Simulation summary

[harmonic transition-state theory on rev-vdW-DF2] the reaction Ir(C2H4)2(acac)* → Ir(C2H4)(acac)* + C2H4* on Ir(211) precovered with 2.2 Si per nm², 1.82 nm² cell, acac: acetylacetonate (remark: this method missed its lab check on clean surfaces' barriers; an adsorbed state may be short-lived; only an estimate, as no saddle converged; may be too fast, as any rise to the separated fragments isn't counted): log10(kf/s⁻¹) at 200 °C = 6.8, log10(kf/s⁻¹) at 300 °C = 7.8, log10(kf/s⁻¹) at 400 °C = 8.5